| crystal | space group | method | net spin moment [μB/atom] |
|---|---|---|---|
| Mn₂Fe₃Pt₄Ni₃ | Amm2 | DFT-PBE | 1.59 |